{"compound": "SrIn2I4", "space_group": "C2/m", "method": "rev-vdW-DF2", "remark": "doubtful", "hole effective mass (harmonic mean over directions) [m_0]": 1.723}